Computed values

When CaZn3O4 (Cm) is calculated with r²SCAN, the gap slope with pressure is 16.6 meV/GPa, the calculated gap slope with log volume is -2.04 eV, the calculated least direct gap slope with log volume is -2.04 eV and the hydrostatic bulk modulus is 123 GPa.

When Lu2TiO5 (Pnma) is calculated with r2SCAN shifted to the HSE06 gap, the onset of direct absorption at 1 per μm is 5.03 eV, the calculated onset above band gap is 0.18 eV, the onset of direct absorption at 10 per μm is 5.18 eV, the direct absorption at 589 nm is 0.00 per μm and the efficiency of an ideal solar cell 0.5 μm thick by direct absorption is 0.0 %.